- Mg3Ni4P4 in C2/m, neutral boron interstitial defect (B_{i}), pure-element reservoirs, 33-atom supercell: r2SCAN meta-GGA formation energy 1.7 eV